Computed values

* aniline adsorbed on amorphous SiO2 with 2.1 OSiMe3 and 2.1 OH per nm², molecular adsorption, coverage 0.69 nm⁻²: r2SCAN+rVV10 (remark: not checked against measurements; distant slab atoms move, so it may depend on the cell's size; one small patch, and a learned potential made the glass; the surface is metastable, as it has a lower form) ΔE_ads (negative means binding) -0.82 eV